DFT results

In the lab, NaLiZnS2 (P-3m1) shows a density of 2.885 g/cm³ (calculated from X-ray cell). Within HSE06, trigonal NaLiZnS2 (P3m1) is found to have a density of 2.875 g/cm³, a mean distance to the nearest neighbour of 2.448 Å, a lattice constant a of 3.954 Å, a lattice constant c of 6.799 Å and a mean distance from the S site to its 4 nearest neighbours of 2.403 Å. tetragonal CdCrRh4Ga2 (P4/mmm) was studied in r²SCAN, where its density equals 10.45 g/cm³, its mean distance to the nearest neighbour equals 2.621 Å, its lattice constant a equals 4.288 Å, its lattice constant c equals 6.186 Å and its mean distance from the Cd site to its 8 nearest neighbours equals 2.691 Å. When unstrained ZnS (phase not stated) is measured, the density is 4.08 g/cm³ (CVD material). Within r²SCAN, rock-salt ZnS (Fm-3m) (-0.8% biaxial strain in the (001) plane) is found to have a density of 5.028 g/cm³, a mean distance to the nearest neighbour of 2.511 Å, a shortest distance from Zn to its first shell of neighbours of 2.511 Å, a longest distance from Zn to its first shell of neighbours of 2.551 Å and a strain normal to the (001) plane of 0.764 %. rhombohedral LiTaS3 (R3c) was studied in PBEsol, where its density equals 5.098 g/cm³, its mean distance to the nearest neighbour equals 2.384 Å, its lattice constant a equals 6.226 Å, its lattice constant c equals 16.54 Å and its mean distance from the S site to its 4 nearest neighbours equals 2.487 Å. tetragonal BaSr2SnO (P4/mmm) was studied in r²SCAN, where its density equals 5.081 g/cm³, its mean distance to the nearest neighbour equals 2.842 Å and its lattice constant a equals 5.227 Å. Within r²SCAN, Ni7CuN2 (P4/mmm) is found to have a density of 8.188 g/cm³, a mean distance to the nearest neighbour of 2.005 Å, a lattice constant a of 3.708 Å, a lattice constant c of 7.408 Å and a mean distance from the Ni site to its first shell of neighbours of 2.233 Å. Within r²SCAN, Li3MgGa4 (P-4m2) is found to have a density of 4.165 g/cm³, a mean distance to the nearest neighbour of 2.745 Å, a lattice constant a of 4.648 Å, a lattice constant c of 5.980 Å and a mean distance from the Ga site to its 10 nearest neighbours of 2.809 Å. rhombohedral ordered ScTe0.5Se0.5 (R3m) (R3m configuration, 55% heteroatomic pairs) was studied in r²SCAN, where its density equals 5.369 g/cm³, its mean distance to the nearest neighbour equals 2.765 Å, its lattice constant a equals 7.832 Å and its lattice constant c equals 20.71 Å. tetragonal CaSnSb2 (I-42d) was studied in PBEsol, where its density equals 4.742 g/cm³, its mean distance to the nearest neighbour equals 2.869 Å, its lattice constant a equals 7.596 Å and its mean distance from the Ca site to its 4 nearest neighbours equals 3.134 Å. Within HSE06, tetragonal BeZn4Se5 (I-4) is found to have a density of 5.080 g/cm³, a mean distance to the nearest neighbour of 2.352 Å, a lattice constant a of 8.820 Å, a lattice constant c of 5.591 Å and a mean distance from the Zn site to its 4 nearest neighbours of 2.463 Å. When unstrained BeTe (F-43m) is measured, the density is 5.09 g/cm³. Within HSE06, zinc blende BeTe (uniaxial strain ∥ [110]: +1.2%) is found to have a density of 5.049 g/cm³, a mean distance to the nearest neighbour of 2.438 Å, a shortest distance from Be to its first shell of neighbours of 2.438 Å, a longest distance from Be to its first shell of neighbours of 2.449 Å and a mean transverse strain of -0.238 %. Within r²SCAN, tetragonal Sc3IrRhPb (I4/mmm) is found to have a density of 9.075 g/cm³, a mean distance to the nearest neighbour of 2.839 Å, a lattice constant a of 4.509 Å, a lattice constant c of 22.94 Å and a mean distance from the Pb site to its 12 nearest neighbours of 3.283 Å. Experiment gives C (phase not stated) a density of 3.5 g/cm³ (293 K, higher of two allotrope values). Within r²SCAN, M-carbon (C) (C2/m) is found to have a density of 3.366 g/cm³, a mean distance to the nearest neighbour of 1.522 Å, a lattice constant a of 9.170 Å, a lattice constant b of 2.518 Å, a lattice constant c of 4.138 Å and a β of the conventional cell of 97.02 °. Within r²SCAN, monoclinic W3Ta2NbAl2 (Pm) is found to have a density of 13.53 g/cm³, a mean distance to the nearest neighbour of 2.600 Å, a lattice constant a of 5.037 Å, a lattice constant b of 5.087 Å, a lattice constant c of 5.080 Å and a β of the conventional cell of 90.17 °. orthorhombic Mn4PdPt (Amm2) was studied in PBEsol (remark: doubtful), where its density equals 11.44 g/cm³, its mean distance to the nearest neighbour equals 2.499 Å, its lattice constant a equals 4.235 Å, its lattice constant b equals 2.639 Å, its lattice constant c equals 13.54 Å and its mean distance from the Pt site to its 12 nearest neighbours equals 2.662 Å. orthorhombic Ge2Si11C (Imm2) was studied in r²SCAN, where its density equals 2.937 g/cm³, its mean distance to the nearest neighbour equals 2.287 Å, its lattice constant a equals 3.755 Å, its lattice constant b equals 3.759 Å, its lattice constant c equals 37.34 Å and its mean distance from the Ge site to its 4 nearest neighbours equals 2.358 Å.